Calculated properties

NiCl2* dissociation into NiCl* and Cl* on Si-terminated NiSi2(111) with 7.8 preadsorbed H atoms per nm² (1.15 nm² cell) was studied in rev-vdW-DF2 (remark: the layer rearranges into a higher form than its reference, and a lower one may exist), where its stretched Ni-Cl bond length in the TS geometry (bond breaking) equals 3.65 Å, its imaginary frequency of the transition state (magnitude, rigid slab) equals 34 cm^-1, its total net Bader charge of the adsorbed species in the TS geometry equals -1.30 e and its zero-point energy contribution to the forward activation barrier equals 0.00 eV.